{"compound": "TiN(100) surface, no adsorbates or surface termination groups", "system": "reaction Zr(NEtMe)4 → Zr(NEtMe)3* + NEtMe* (dissociative adsorption), A = 1.16 nm² per surface cell", "method": "r2SCAN+rVV10", "remark": "not checked against measurements", "adsorption energy before reaction (negative if bound) [eV]": -3.03, "reaction energy (from the separated reactants to the product) [eV]": -2.47, "reaction energy (from the separated reactants to the product, at the best site found) [eV]": -2.78}
{"compound": "cubic Y₂O₃", "space_group": "#206", "system": "Y vacancy, at the Y site with 6 O neighbors (average distance 2.28 Å), spin moment 0 μB in the -1 charge state and 1 μB in the -2 charge state, with the -2 charge state in a metastable structure", "method": "HSE06", "remark": "one charge is never the lowest (negative U); a lower electronic state was found; one vibration describes it poorly; the host also self-traps holes; from an extrapolated curve; such barriers missed their lab check, and real ones can be far lower", "Marcus capture barrier (hole capture at charge -2) [eV]": 0.18}
{"compound": "(2×2)-O/Ru(0001), 0.25 ML in hcp hollow sites", "system": "band of the Ru-O stretch of O bonded to Hf and three Ru (3 modes per cell) at the reacting site after the step Hf(NMe2)4 → Hf(NMe2)3* + NMe2*, in-plane cell area of 1.0 nm²", "method": "rev-vdW-DF2", "remark": "such values missed their lab check in r2SCAN+rVV10; the product may have lower forms", "harmonic wavenumber (intensity-weighted mean) [cm-1]": 485}
{"compound": "Ni(111) whose terrace holds 4.8 Br atoms per nm²", "system": "etch step *NiBr + *Br → NiBr2(g) (the Ni is an adatom, and takes Br from the terrace), surface area of 0.83 nm² per cell", "method": "RPBE//r2SCAN+rVV10", "remark": "not checked against measurements; another form of the site takes a further ligand with no barrier", "reaction energy (to the adsorbed products, before desorption) [eV]": -0.60}
{"compound": "gaseous Mo(NH2NH)I3", "method": "ωB97M-V//ωB97X-D3(BJ)", "remark": "the singlet is spin-contaminated, so the true gap may be twice this", "energy of the singlet relative to the triplet [kJ/mol]": 32.7}
{"compound": "amorphous In-Zn oxide (In:Zn = 1:2)", "system": "In atom (bonded to 4 O and 1 H; to 5 O without the defect; 1.90 Å from the defect) at an O vacancy with one H 4.2 Å away (charge -1; as H on metal; the missing O was bonded to 2 In and 2 Zn; the metals nearest to the vacant site are In at 1.6 Å, Zn at 2.0 Å, Zn at 2.5 Å, In at 3.1 Å and Zn at 3.3 Å)", "method": "LAK on r2SCAN geometries", "remark": "such values missed their lab check, which had only other elements; a learned potential made the glass; it may ionize in a larger cell; metals trap two of the electrons, and in HSE06 such forms are almost never as stable as charge +1", "quadrupole coupling C_Q of ¹¹⁵In [MHz]": -163}
{"compound": "parallel WGe₂N₄ bilayer halfway between AbBcBbA BcCaCcB and AbBcBbA CaAbAaC stacking", "system": "stacking notation starts at the bottom, capitals mark anions", "method": "rev-vdW-DF2", "remark": "not checked against measurements", "energy relative to AbBcBbA BcCaCcB stacking [meV per unit cell]": 14.29, "interlayer spacing between the facing atomic planes [Å]": 2.992}
{"compound": "an extra Rh atom in borosilicate glass with four B to 15 Si", "system": "charge +3, mean over cells' lowest sites", "method": "r2SCAN", "remark": "the glass is a bond-switching model", "Bader charge of Rh [e]": 1.40, "net spin moment [μB]": 0.0}
{"compound": "tetragonal SrTiO3", "space_group": "I4/mcm", "system": "Os on Ti's site, charge 0, spin 1, about C1 symmetry, nucleus: O with 1 Os at 1.93 Å, 1 Ti at 2.04 Å and 2 Sr at 2.68 Å, 1.93 Å from the atom with the most spin", "method": "HSE06", "remark": "some of the distortion may be the host's own", "net p spin on the atom (in its PAW sphere) [electrons]": 0.116}
{"compound": "rock-salt CaO with 4 Zn for Ca in 16 formula units", "system": "one quasi-random cell, stress-free, space group P1, pseudocubic axes a ≤ b ≤ c", "method": "r2SCAN+rVV10", "remark": "this method missed its lab check; functionals give different space groups; its force constants are noisier than usual", "soft-mode frequency along a [cm-1]": 71, "soft-mode frequency along b [cm-1]": 59, "soft-mode frequency along c [cm-1]": 59, "soft-mode share of the ionic permittivity along a": 0.25, "soft-mode share of the ionic permittivity along b": 0.19, "soft-mode share of the ionic permittivity along c": 0.16}
{"compound": "aqueous reaction between the OH⁻ anion and SiH(SiH₃)(OH)-H (a cluster analogue of silicon) that breaks the Si–H bond", "system": "extra explicit waters: 3, etchant: 1 M, mechanism: associative, path: alternative to the lowest found", "method": "ωB97M-V/SMD//B3LYP-D4", "remark": "this method missed its lab check", "Gibbs energy barrier at 25 °C (largest rise from the reactants or any minimum reached first) [kJ/mol]": 51.7}
{"compound": "substitutional Cl on the Al sublattice at the (211) twin boundary in θ-CuAl₂", "system": "0.74 nm² per solute atom", "method": "RPBE", "remark": "not checked against measurements", "Rice-Wang change in the work of separation per solute atom (negative if embrittling) (solute left where the cleavage finds it) [eV]": -2.30}
{"compound": "MoC", "space_group": "#187", "system": "Au dopant on a C site", "method": "r2SCAN", "Bader charge of Au [e]": -0.64, "magnetic moment of Au [μB]": 0, "relaxation volume [Å³]": 17.3, "shortest Au-Mo distance [Å]": 2.41, "shortest Au-C distance [Å]": 2.82}
{"compound": "Rh", "space_group": "#225", "system": "cobalt as a solute on the (111) face, unreconstructed vicinal (332), close-packed B-type steps (triangular microfacet), terrace width 12.3 Å, one Co per 8.0 Å of step length, Co adatom at an hcp terrace site", "method": "PBEsol", "remark": "converged only to about 0.04 eV", "change in the work function from the clean surface's [eV]": -0.27}
{"compound": "TiAl", "space_group": "#123", "system": "Brᵢ migration", "method": "PBEsol on rescaled r2SCAN geometries", "remark": "not checked against measurements; run without spin, though r2SCAN would give the crystal moments", "migration barrier for diffusion in three dimensions (without zero-point energy) [eV]": 1.76, "migration barrier for diffusion in three dimensions (with zero-point energy from r2SCAN) [eV]": 1.75}
{"compound": "the reaction SiH2I2* → SiHI2* + H* on Co/Si-terminated CoSi(100) precovered with 1.9 (Cp) per nm²", "system": "1.56 nm² cell", "method": "rev-vdW-DF2", "Si-H distance in the transition state (breaking bond) [Å]": 2.59, "magnitude of the transition state's imaginary frequency (rigid slab) [cm-1]": 429, "net Bader charge on the adsorbate in the transition state [e]": -0.34, "zero-point correction to the forward barrier [eV]": -0.06}
{"compound": "amorphous gallium zinc oxide with an atomic Ga:Zn ratio of 2:1", "system": "O atom (bonded to 2 Ga and 1 Zn; 3.08 Å from the defect) at interstitial H (charge -1; as a hydroxyl; nearest metals Zn at 2.3 Å, Ga at 2.4 Å, Ga at 2.5 Å, Zn at 2.6 Å and Ga at 3.3 Å)", "method": "HSE06 on r2SCAN geometries", "remark": "such values missed their lab check; a learned potential made the glass; it may ionize in a larger cell; metals trap two of the electrons", "quadrupole coupling C_Q of ¹⁷O [MHz]": 6.22}
{"compound": "gas-phase reaction AuMe3(NH3) → AuMe3 + NH3", "method": "ωB97M-V//PBE0-D3(BJ)", "remark": "this method missed its lab check", "Gibbs energy of reaction at 700 K and 1 bar [kJ/mol]": 5}
{"compound": "amorphous indium zinc oxide with an atomic In:Zn ratio of 2:1", "system": "In atom (bonded to 4 O at 2.03 to 2.15 Å), undefected host, quenched structure no. 8", "method": "r2SCAN with semicore states", "remark": "such values missed their lab check, which had only other elements; a learned potential made the glass", "quadrupole coupling C_Q of ¹¹⁵In [MHz]": -362}
{"compound": "Nb₃B₄", "space_group": "#71", "system": "(001)-oriented single crystal, current in the (001) plane at 90° to [100], completely diffuse boundary scattering at the surfaces", "method": "r2SCAN + a Boltzmann size-effect model", "remark": "not checked against measurements; its bulk resistivity comes from a calculation that missed its lab check", "square-wire resistivity at 295 K (5 nm wide) [μΩ cm]": 35.3, "square-wire resistivity at 295 K (10 nm wide) [μΩ cm]": 22.6, "square-wire resistivity at 295 K (20 nm wide) [μΩ cm]": 16.1}
{"compound": "the aqueous equilibrium [Zr(H3SiO4)2(OH)2(H2O)3] ⇌ [Zr(H3SiO4)2(OH)3(H2O)]⁻ + H2O + H⁺", "system": "ligand, in any protonation state: silicate", "method": "PBE0-D3(BJ)/SMD//B3LYP-D4 with no outer waters and a literature proton hydration energy", "remark": "the same calculation in ωB97M-V/SMD missed its lab check; the method's mean absolute error on like measurements is 4.1 log units", "pKa at 25 °C": 5.1}
{"compound": "N₂H₄* on (CH₃)₃CN-precovered Mo(321), 3.0 (CH₃)₃CN nm⁻²", "system": "in-plane cell area 1.67 nm²", "method": "r2SCAN+rVV10//rev-vdW-DF2", "remark": "the same calculation in rev-vdW-DF2 missed its lab check on clean surfaces; the layer has a lower arrangement that the search missed; the search may have missed a lower arrangement of the layer", "adsorption energy (negative if bound) [eV]": -1.79}
{"compound": "gaseous AuCl(PH3)", "system": "name: chloro(phosphine)gold", "method": "binary-encounter-Bethe (BEB) theory on G0W0 levels//ωB97X-D3(BJ)", "remark": "not checked against measurements", "electron-impact ionization rate coefficient (Maxwellian electrons, kT = 2 eV) [m³/s]": 5.2e-16, "electron-impact ionization rate coefficient (Maxwellian electrons, kT = 3 eV) [m³/s]": 4e-15, "electron-impact ionization rate coefficient (Maxwellian electrons, kT = 5 eV) [m³/s]": 2.4e-14, "electron-impact ionization rate coefficient (Maxwellian electrons, kT = 10 eV) [m³/s]": 1.2e-13}
{"compound": "hexagonal wurtzite Al₀.₆₇Sc₀.₃₃N(0001) slab between the Ti-terminated (111) surfaces of two TiN electrodes shorted together", "system": "8-cation-plane film with zigzag chains of the minority cation, rock-salt TiN strained to the film lattice, abrupt single-domain model, top interface with Nb substituted for the electrode's first-plane metal, P directed away from it", "method": "LDA on r2SCAN+rVV10 geometries", "remark": "not checked against measurements; the electrode is strained by up to 5.6%", "out-of-plane electric field in the film (negative if it opposes the polarization) [MV/cm]": 5.3}